Calculations on orthorhombic barium gadolinium zinc oxide (BaGd2ZnO5) (space group Pnma) with r²SCAN yield an electron m* (∥ b) of 0.95 m₀, a conduction-band effective mass along c of 1.0 m₀ and a me* along a of 2.5 m₀.
Calculations on orthorhombic niobium vanadium sulfide (NbVS4) (space group Cmm2) with r²SCAN+rVV10 yield a me* along a of 2.1 m₀, a conduction-band effective mass along c of 2.8 m₀ and an electron m* (∥ b) of 6.4 m₀.